First-principles data

Task: estimate the optB88-vdW result for Ni_Au (site 1 of 3) in Au5Cu3 (Cmmm) (site fraction 1/20).
Answer: electronic density of states near the Fermi level (within about 0.4 eV) 0.319 states/eV per atom

Q: What does hybrid DFT (HSE06) give for an atomically thin sheet of At2Pb (R-3m) (number of layers: 2)?
A: The calculated energy band gap is 2.45 eV.

Q: What does hybrid DFT (HSE06) give for a slab cut parallel to the (110) plane of Ag3Al2Cu (roughly 9 angstroms thick, using the ordered phase's crystallographic axes, outermost silver atoms replaced by gold) (remark: doubtful)?
A: The electronic density of states near the Fermi level (within about 0.2 eV) is 0.230 states/eV per atom.

Task: estimate the SevenNet-0 (machine-learned potential) result for B3 aluminium arsenide.
Answer: E_form -0.50 eV/atom
Experimentally, AlAs (F-43m) has a formation enthalpy of -28 kcal/mol, or -0.607 eV/atom.

Q: What does rev-vdW-DF2 give for Mg2Pd8Zn (P4/mmm)?
A: The electronic density of states near the Fermi level (within about 0.4 eV) is 0.739 states/eV per atom.

Task: estimate the r2SCAN+D3(BJ) result for a (001)-oriented Cu2HfSSe2 surface (C2/m) (6.6 Å slab).
Answer: calculated energy band gap 0.81 eV

Task: estimate the optPBE-vdW result for Y3NiGa3Sn2 (P31m).
Answer: electronic density of states near the Fermi level (within about 0.4 eV) 0.472 states/eV per atom

Task: estimate the hybrid DFT (HSE06) result for Y2Sc2CdIn11 (Cm) (close pair) (remark: doubtful: it includes the strain energy of another functional's geometry).
Answer: binding energy Eb of the defect pair (negative for attraction) -0.108 eV